Calculations on Sc3InS6 in C2 (temperature: 600) with r2SCAN meta-GGA yield a c-axis phonon thermal conductivity κ_ph at T = 600 K (Boltzmann transport equation, r²SCAN meta-GGA) of 1.38 W/(m K). With r2SCAN meta-GGA, we obtain for ZrGeO4 in I41/a (temperature: 600) a c-axis phonon thermal conductivity κ_ph at T = 600 K (Boltzmann transport equation, r²SCAN meta-GGA) of 5.03 W/(m K). With r2SCAN meta-GGA, we obtain for GaAs (temperature: 600) a c-axis phonon thermal conductivity κ_ph at T = 600 K (Boltzmann transport equation, r²SCAN meta-GGA) of 19.43 W/(m K).